DFT results

Within r2SCAN+rVV10, K2GeSeS2 (P-1) is found to have a hole mass m_h at 21 degrees from [11−1] of 3.1 m_0, an effective mass of holes at 23° to the bc-plane normal of 4.1 m_0 and a valence-band hole effective mass at an angle of 19° to c of 5.3 m_0.
Within DFT-r2SCAN, BaZn(SeO3)2 (P21/c) is found to have a hole mass along the b-axis of 2.7 m_0, a hole mass 15° off the ab-plane normal of 4.0 m_0 and a hole eff. mass (15° from a) of 12 m_0.